We ran DD-r2SCANH with spin-orbit coupling on TlYTe2 (space group No. 166) and found that its lowest direct band-to-band transition energy minus band gap in DD-r2SCANH is 0.78 eV. When TlLaSe2 (space group No. 166) is calculated with DD-r2SCANH with spin-orbit coupling, the lowest direct band-to-band transition energy minus band gap in DD-r2SCANH is 0.50 eV. We ran DD-r2SCANH with spin-orbit coupling on ScInS2 (space group No. 166) and found that its lowest direct band-to-band transition energy minus band gap in DD-r2SCANH is 1.12 eV.